Calculated properties

a-InGaZnO<sub>4</sub> cooled at a rate of 270 × 10¹² K/s, O atom (neighbours Ga at 2.07 Å (which has 5 O), In at 2.16 Å (6 O), In at 2.16 Å (6 O), In at 2.19 Å (4 O); 2.85 Å from the defect) at an O vacancy (charge +1; the missing O was bonded to 1 In and 2 Zn; nearest metals Zn at 1.7 Å, In at 1.9 Å, Zn at 2.3 Å, In at 3.3 Å and Zn at 3.3 Å)
functional: DFT (r2SCAN)
remark: a learned potential made the glass; it may ionize in a larger cell; this form is never the stable one in HSE06
net s spin on the atom (in its PAW sphere): 0.007 electrons
net p spin on the atom (in its PAW sphere): 0.043 electrons

amorphous mixed oxide of indium, gallium and zinc in the atomic proportions 3:1:2, In atom (neighbours O at 2.07, 2.11, 2.12, 2.20 and 2.37 Å; nearest metal Zn at 3.02 Å; 2.43 Å from the defect) at an O vacancy (charge +1; the missing O was bonded to 4 In; nearest metals In at 1.9 Å, In at 2.2 Å, In at 2.3 Å, In at 2.4 Å and Ga at 3.4 Å)
functional: DFT (r2SCAN)
remark: a learned potential made the glass; it may ionize in a larger cell
net s spin on the atom (in its PAW sphere): 0.010 electrons
net p spin on the atom (in its PAW sphere): 0.005 electrons
net d spin on the atom (in its PAW sphere): 0.004 electrons

amorphous mixed oxide of indium, gallium and zinc in the atomic proportions 2:1:3, O atom (neighbours Ga at 1.81 Å (which has 4 O), Zn at 2.03 Å (4 O), In at 2.13 Å (4 O), Zn at 2.37 Å (4 O); 3.45 Å from the defect) at an O vacancy (charge +1; the missing O was bonded to 2 In and 1 Zn; nearest metals In at 2.1 Å, In at 2.3 Å, Zn at 2.3 Å, In at 3.0 Å and In at 3.2 Å)
functional: HSE06 on r²SCAN geometries
remark: a learned potential made the glass; this form is never the stable one in HSE06
net s spin on the atom (in its PAW sphere): 0.006 electrons
net p spin on the atom (in its PAW sphere): 0.045 electrons

amorphous In-Ga oxide (In:Ga = 1:1), O atom (neighbours Ga at 1.88 Å (which has 4 O), In at 2.12 Å (6 O), In at 2.25 Å (6 O); 1.91 Å from the defect) at an O vacancy (charge +1; the missing O was bonded to 1 In and 2 Ga; nearest metals Ga at 1.7 Å, Ga at 2.0 Å, In at 2.3 Å, In at 3.5 Å and In at 3.5 Å)
functional: LAK on r²SCAN geometries
remark: a learned potential made the glass; this form is never the stable one in HSE06
net s spin on the atom (in its PAW sphere): 0.008 electrons
net p spin on the atom (in its PAW sphere): 0.082 electrons

amorphous GaZnO_x (Ga/Zn = 5/1), Ga atom (neighbours O at 1.82, 1.82, 1.86 and 1.93 Å; nearest metal Ga at 2.82 Å; 3.41 Å from the defect) at an O vacancy (charge +1; the missing O was bonded to 2 Ga and 2 Zn; nearest metals Ga at 2.0 Å, Ga at 2.1 Å, Zn at 2.5 Å, Zn at 2.7 Å and Ga at 3.1 Å)
functional: HSE06 on r²SCAN geometries
remark: a learned potential made the glass; this form is never the stable one in HSE06
net s spin on the atom (in its PAW sphere): 0.004 electrons
net p spin on the atom (in its PAW sphere): 0.003 electrons
net d spin on the atom (in its PAW sphere): 0.000 electrons

amorphous-phase Ga<sub>2</sub>O<sub>3</sub>, O atom (neighbours Ga at 1.86 Å (which has 5 O), Ga at 1.90 Å (4 O), Ga at 1.95 Å (4 O); 2.54 Å from the defect) at interstitial H (charge 0; as H on metal; nearest metals Ga at 1.8 Å, Ga at 2.3 Å, Ga at 2.7 Å, Ga at 3.0 Å and Ga at 3.0 Å)
functional: HSE06 on r²SCAN geometries
remark: a learned potential made the glass; this form is never the stable one in HSE06
net s spin on the atom (in its PAW sphere): 0.005 electrons
net p spin on the atom (in its PAW sphere): 0.037 electrons

amorphous InZnO_x (In/Zn = 1/3), H atom (neighbours Zn at 1.71 Å (which has 4 O), Zn at 2.13 Å (4 O); nearest O at 2.48 and 2.51 Å) with the most spin in its sphere at interstitial H (charge 0; as H on metal; nearest metals Zn at 1.7 Å, Zn at 2.1 Å, Zn at 2.5 Å, Zn at 2.8 Å and Zn at 3.1 Å)
functional: HSE06 on r²SCAN geometries
remark: a learned potential made the glass; the structure isn't a minimum in HSE06; this form is never the stable one in HSE06
net s spin on the atom (in its PAW sphere): 0.242 electrons

amorphous mixed oxide of indium, gallium and zinc in the atomic proportions 2:3:1, Ga atom (neighbours O at 1.81, 1.81 and 1.84 Å; nearest metal In at 3.01 Å; 1.91 Å from the defect) with the most spin in its sphere at an O vacancy (charge +1; the missing O was bonded to 2 In and 2 Ga; nearest metals Ga at 1.9 Å, In at 2.0 Å, In at 2.6 Å, Ga at 2.7 Å and Zn at 3.0 Å)
functional: LAK on r²SCAN geometries
remark: a learned potential made the glass; this form is never the stable one in HSE06
net s spin on the atom (in its PAW sphere): 0.062 electrons
net p spin on the atom (in its PAW sphere): 0.087 electrons
net d spin on the atom (in its PAW sphere): 0.012 electrons